First-principles data

SnSbSe2F in C2/m | HSE06+D3 | formation energy: -0.90 eV per atom